Computed values

[r2SCAN+rVV10] tetragonal barium cyanamide in I4/mcm: formation energy per atom = -0.99 eV atom⁻¹; vs observed: BaCN2 (phase not stated): formation enthalpy -63.8 kcal/mol (298 K)
[r2SCAN+rVV10] cubic Pa3SnB in Pm-3m: formation energy per atom = -0.18 eV atom⁻¹
[r2SCAN] trigonal Zr3Sn2C2 in P-3m1: formation energy per atom = -0.77 eV atom⁻¹
[r2SCAN] U2ScTiSi2 in P4/nmm: formation energy per atom = -0.50 eV atom⁻¹